Computed values

When orthorhombic AlGaAu2O4 in Pmma is calculated with BLYP+D3, the formation energy is -1.74 eV atom⁻¹.
We ran HSE06 on monoclinic CrV in C2/c and found that its volume is 12.0 Å^3/atom.
When rhombohedral AuSbSe2 in R-3m is calculated with PET-OMat-S (machine-learned potential), the volume is 32.2 Å^3/atom.
When rhombohedral AlCrCl6 in R-3 is calculated with HSE06, the volume is 20.7 Å^3/atom.
When L12 Pt3V (+2% uniaxial strain along [111], other dimensions held) is calculated with HSE06, the softest optical mode frequency at q = 0 (negative if unstable) is 111.0 cm⁻¹.
When tetragonal Co3TaTi4 in P4/mmm (+1.6% uniaxial strain along [110], other dimensions held) is calculated with r²SCAN (remark: without LO-TO splitting), the top zone-centre optical mode is 317 cm⁻¹.
We ran SOGGA on orthorhombic Ag4Au3 in Immm (+1.2% uniaxial strain along [010]) and found that its volume is 16.5 Å^3/atom.
When tetragonal AgRhCa2N in P4/mmm is calculated with r²SCAN, the volume is 19.2 Å^3/atom.
We ran LDA on trigonal PtAgNaF6 in P312 and found that its formation energy is -1.77 eV atom⁻¹.
When monoclinic Mo4S5Se3 in Pm is calculated with r2SCAN+rVV10 (remark: without LO-TO splitting), the top zone-centre optical mode is 459 cm⁻¹.
When damiaoite (In2Pt) (+2.25% uniaxial strain along [110]) is calculated with SCAN+rVV10, the N(E) within ~0.2 eV of EF is 0.360 states/eV per atom, the Fermi-surface average of vF is 11.72 10⁵ m/s, the E_strain is 3.962 meV/atom and the σ (uniaxial, tension positive) is 3.131 GPa.
When Zn2AsN3 in Cmc21 is calculated with M08-HX, the calculated energy band gap is 6.18 eV.